Computed values

| compound | space group | system | functional | absolute Seebeck coefficient S(T = 600 K) at doping level N = 1e+18 cm⁻³ [μV/K] | absolute Seebeck coefficient S(T = 600 K) at doping level N = 1e+19 cm⁻³ [μV/K] | absolute Seebeck coefficient S(T = 600 K) at doping level N = 1e+20 cm⁻³ [μV/K] | absolute Seebeck coefficient S(T = 600 K) at doping level N = 1e+21 cm⁻³ [μV/K] |
|---|---|---|---|---|---|---|---|
| B13C2Li | Imma | n-type carriers | r2SCAN+SOC | -667 | -469 | -276 | -116 |